Simulation summary

Task: estimate the ωB97M-V/SMD//B3LYP-D4 result for the aqueous oxidation of the Si-As bond of Si(OH)3-AsH2 (a cluster model of arsenic-doped silicon) by peracetic acid (3 further explicit waters, etchant at 1 mol/L, a second alternative to the lowest path found, multistep oxidation) (remark: this method missed its lab check).
Answer: overall free-energy barrier ΔG‡ (25 °C, largest climb from the reactants or any earlier minimum) 90.7 kJ/mol

Q: What does DLPNO-CCSD(T)/CBS//B3LYP-D4 plus ωB97M-V/SMD solvation give for the reaction of HF(aq) with the low-k SiOCH model cluster Si(OH)3-CH3 that cleaves the Si–C bond (2 further explicit waters, etchant at 1 mol/L, a second alternative to the lowest path found, dissociative path) (remark: this method missed its lab check; rough, as a constrained structure stands in for a saddle)?
A: The overall free-energy barrier ΔG‡ (25 °C, largest climb from the reactants or any earlier minimum) is 204.1 kJ/mol.

Task: estimate the PBE0-D3(BJ)/SMD//B3LYP-D4 result for the reaction of the HF2⁻ anion with In(OH)2(H2O)–OIn(OH)2(H2O) (model compound for In2O3) that cleaves the In–O linkage in water (3 further explicit waters, etchant at 1 mol/L, a path on which the metal first binds the new group) (remark: this method missed its lab check; the metal has fewer neighbors than in many solids, so may react far more easily than its film; the metal may hold too few waters; ωB97M-V's barriers on metals are below measured ones; forms with a further bridge, which can be much lower, were left out).
Answer: overall free-energy barrier ΔG‡ (25 °C, largest climb from the reactants or any earlier minimum) 36.7 kJ/mol and lg(k/s⁻¹) per bond from Eyring theory at 25 °C and c(etchant) = 1 mol/L 6.4

Q: What does ωB97M-V/C-PCM//B3LYP-D4 give for the aqueous cleavage of the Si-O bond of Si(OSiH3)2(OH)-OH (a cluster model of SiO2) by F⁻ with NH4⁺ (3 further explicit waters, etchant at 1 mol/L, its parts already together, associative path) (remark: this method missed its lab check)?
A: The overall free-energy barrier ΔG‡ (25 °C, largest climb from the reactants or any earlier minimum) is 58.1 kJ/mol and the per-bond log10 TST rate (rate in s⁻¹) for 1 M preassociated etchant at T = 25 °C is 2.6.

Q: What does LC-ωPBE-D3(BJ)/SMD//B3LYP-D4 give for the aqueous cleavage of the W-O bond of WO2(OH)-OWO2OH (a cluster model of WO3) by F⁻ (4 further explicit waters, etchant at 1 mol/L, a path on which the metal first binds the new group) (remark: this method missed its lab check; the metal has fewer neighbors than in many solids, so may react far more easily than its film; the metal may hold too few waters; ωB97M-V's barriers on metals are below measured ones; forms with a further bridge, which can be much lower, were left out)?
A: The overall free-energy barrier ΔG‡ (25 °C, largest climb from the reactants or any earlier minimum) is 39.7 kJ/mol and the lg(k/s⁻¹) per bond from Eyring theory at 25 °C and c(etchant) = 1 mol/L is 5.8.

Q: What does ωB97M-V/C-PCM//B3LYP-D4 give for the aqueous cleavage of the Si-As bond of SiH2(OH)-AsH2 (a cluster model of arsenic-doped silicon) by OH⁻ with N(CH3)4⁺ (3 further explicit waters, etchant at 1 mol/L, its parts already together, associative path) (remark: this method missed its lab check)?
A: The overall free-energy barrier ΔG‡ (25 °C, largest climb from the reactants or any earlier minimum) is 53.1 kJ/mol and the per-bond log10 TST rate (rate in s⁻¹) for 1 M preassociated etchant at T = 25 °C is 3.5.

Task: estimate the r2SCAN-D4/SMD//B3LYP-D4 result for the Si–O bond-breaking reaction of the HF2⁻ anion with the silylated oxide or low-κ film model cluster Si(CH2Cl)(CH3)2-OSiH3 in water (3 further explicit waters, etchant at 1 mol/L, associative path) (remark: this method missed its lab check).
Answer: overall free-energy barrier ΔG‡ (25 °C, largest climb from the reactants or any earlier minimum) 72.5 kJ/mol and lg(k/s⁻¹) per bond from Eyring theory at 25 °C and c(etchant) = 1 mol/L 0.1

Task: estimate the ωB97M-V/C-PCM//B3LYP-D4 result for oxidation in aqueous solution of the Si-Si bond in SiH2-Si on an edge of a ten-silicon-atom cage capped with H, mimicking a (100) face, by H2O2 together with F⁻ ions (3 further explicit waters, etchant at 1 mol/L, its parts already together, multistep oxidation) (remark: this method missed its lab check).
Answer: overall free-energy barrier ΔG‡ (25 °C, largest climb from the reactants or any earlier minimum) 93.4 kJ/mol and per-bond log10 TST rate (rate in s⁻¹) for 1 M preassociated etchant at T = 25 °C -3.6

Task: estimate the PBE0-D3(BJ)/SMD//B3LYP-D4 result for the aqueous cleavage of the Si-O bond of SiF3-OAl(OH)3⁻ (a cluster model of a silicate of Al) by H3PO4 (3 further explicit waters, etchant at 1 mol/L, associative path) (remark: this method missed its lab check; the metal has fewer neighbors than in many solids, so may react far more easily than its film; the metal may hold too few waters; forms with a further bridge, which can be much lower, were left out).
Answer: overall free-energy barrier ΔG‡ (25 °C, largest climb from the reactants or any earlier minimum) 47.2 kJ/mol and lg(k/s⁻¹) per bond from Eyring theory at 25 °C and c(etchant) = 1 mol/L 4.5

Task: estimate the r2SCAN-D4/SMD//B3LYP-D4 result for HCl-induced cleavage of the In-O bond in the In(OH)2(H2O)-OGa(OH)2(H2O) cluster model of an In, Ga, Zn or Sn oxide (e.g. IGZO or ITO), in aqueous solution (3 further explicit waters, etchant at 1 mol/L, its parts already together, a path on which the metal first binds the new group) (remark: this method missed its lab check; the metal has fewer neighbors than in many solids, so may react far more easily than its film; the metal may hold too few waters; ωB97M-V's barriers on metals are below measured ones; forms with a further bridge, which can be much lower, were left out).
Answer: overall free-energy barrier ΔG‡ (25 °C, largest climb from the reactants or any earlier minimum) 32.6 kJ/mol and per-bond log10 TST rate (rate in s⁻¹) for 1 M preassociated etchant at T = 25 °C 7.1

Q: What does PBE0-D3(BJ)/SMD//B3LYP-D4 give for Si-N bond breaking in silicon nitride (modeled by the cluster Si(NHSiH3)2(NH2)-NH2) by an aqueous etchant of HF plus HCl (3 further explicit waters, etchant at 1 mol/L, its parts already together, an alternative to the lowest path found, associative path) (remark: this method missed its lab check; ωB97M-V's Si-N barriers are far below those from measured etch rates)?
A: The overall free-energy barrier ΔG‡ (25 °C, largest climb from the reactants or any earlier minimum) is 39.3 kJ/mol.

Task: estimate the ωB97M-V/C-PCM//B3LYP-D4 result for the reaction of the HF2⁻ anion with Zr(OH)3–OZr(OH)3 (model compound for ZrO2) that cleaves the Zr–O linkage in water (4 further explicit waters, etchant at 1 mol/L, a path on which the metal first binds the new group) (remark: this method missed its lab check; the metal has fewer neighbors than in many solids, so may react far more easily than its film; the metal may hold too few waters; ωB97M-V's barriers on metals are below measured ones; forms with a further bridge, which can be much lower, were left out).
Answer: overall free-energy barrier ΔG‡ (25 °C, largest climb from the reactants or any earlier minimum) 45.1 kJ/mol and lg(k/s⁻¹) per bond from Eyring theory at 25 °C and c(etchant) = 1 mol/L 4.9

Task: estimate the PBE0-D3(BJ)/SMD//B3LYP-D4 result for the wet-etch step in which HF in water breaks the Zr-O bond of the ZrO2 cluster model Zr(OH)F2-OZr(OH)3 (3 further explicit waters, etchant at 1 mol/L, a path on which the metal first binds the new group) (remark: this method missed its lab check; the metal has fewer neighbors than in many solids, so may react far more easily than its film; the metal may hold too few waters; ωB97M-V's barriers on metals are below measured ones; forms with a further bridge, which can be much lower, were left out).
Answer: overall free-energy barrier ΔG‡ (25 °C, largest climb from the reactants or any earlier minimum) 47.9 kJ/mol and lg(k/s⁻¹) per bond from Eyring theory at 25 °C and c(etchant) = 1 mol/L 4.4

Task: estimate the ωB97M-V/C-PCM//B3LYP-D4 result for the aqueous etch step in which H3PO4 plus H3O⁺ breaks the Si-O bond of Si(OH)2F-OH (3 further explicit waters, etchant at 1 mol/L, its parts already together, associative path) (remark: this method missed its lab check).
Answer: overall free-energy barrier ΔG‡ (25 °C, largest climb from the reactants or any earlier minimum) 57.9 kJ/mol and per-bond log10 TST rate (rate in s⁻¹) for 1 M preassociated etchant at T = 25 °C 2.7

Task: estimate the ωB97M-V/C-PCM//B3LYP-D4 result for the wet-etch step in which HF in water breaks the Ge-Si bond of the SiGe cluster model Ge(SiH3)(OH)2-SiH3 (1 further explicit water, etchant at 1 mol/L, direct path with no adduct) (remark: this method missed its lab check; ωB97M-V's barriers for Ge and SiGe are far above those from measured etch rates).
Answer: overall free-energy barrier ΔG‡ (25 °C, largest climb from the reactants or any earlier minimum) 194.1 kJ/mol and lg(k/s⁻¹) per bond from Eyring theory at 25 °C and c(etchant) = 1 mol/L -21.2

Q: What does LC-ωPBE-D3(BJ)/SMD//B3LYP-D4 give for the wet chemical oxidation of the Si-Ge bond in SiGe (cluster model SiF3-GeH3) by HO2⁻ in water (3 further explicit waters, etchant at 1 mol/L, an alternative to the lowest path found, multistep oxidation) (remark: this method missed its lab check; rough, as a constrained structure stands in for a saddle; ωB97M-V's barriers for Ge and SiGe are far above those from measured etch rates)?
A: The overall free-energy barrier ΔG‡ (25 °C, largest climb from the reactants or any earlier minimum) is 84.8 kJ/mol.